Calculated properties

DFT (LDA) run on MgZnSSe (space group P3m1) finished: electron effective mass = 0.17 m_e
DFT-PBE run on SiO2 (space group P6422) finished: electron effective mass = 0.53 m_e [measured: SiO2 (amorphous): electron mass 0.5 m_e (film, tunnelling effective mass, thermally grown thin oxide, Fowler-Nordheim tunnelling)]
DFT-PBE run on SiC3O8 (space group P3m1) finished: electron effective mass = 0.80 m_e
DFT-PBE run on Ga4As3P (space group P-43m), on the lattice of Al4As3P finished: electron effective mass = 0.03 m_e [measured: GaP0.25As0.75 (alloy, F-43m): electron mass 0.15 m_e (5.7e+18 carriers per cm³, 300 K, n-type, reflectivity and Faraday rotation)]
DFT-PBEsol run on gallium monoselenide, atomically thin sheet finished: electron effective mass = 0.15 m_e
DFT-PBEsol run on 8H-carborundum finished: electron effective mass = 0.38 m_e [measured: SiC (α, wurtzite, P63mc): electron mass 0.6 m_e]
r2SCAN+D4 run on NaAuC2N2 (space group R-3), +1% biaxial strain in the (0001) plane finished: electron effective mass = 0.26 m_e
LAK run on ditantalum pentoxide (space group Cm) finished: electron effective mass = 2.55 m_e